First-principles data

HSE06@PBE gives alpha-quartz-type carbon dioxide a computed band gap of 8.6 eV. PET-OMat-S (machine-learned potential) gives GaAl5P6 (Pmm2, No. 25) a volume of 21 Å³/atom. DFT (r2SCAN) gives a sheet of WSSe (P-3m1) (3 layers) (remark: doubtful) an electron affinity of 4.3 eV. DFT-PBEsol gives InGaAl3B3N8 (Pm) (remark: doubtful: the cell and its end members may not have kept one structure) an energy of mixing from Ga2Al3B3N8 and In2Al3B3N8 in the Pm structure of 13.07 meV/atom.